PbGe5 (I-4m2) | DFT-LDA | DOS near EF (about ±0.2 eV) 0.053 states/eV per atom | G_VRH 39.88 GPa | VRH Young's modulus 98.33 GPa | second-order elastic constant C11 118.2 GPa | second-order elastic constant C12 26.10 GPa | second-order elastic constant C13 40.50 GPa
bcc vanadium, at 3 GPa | DFT (r2SCAN) | DOS near EF (about ±0.2 eV) 1.632 states/eV per atom | Fermi velocity averaged over the Fermi surface 4.209 10⁵ m/s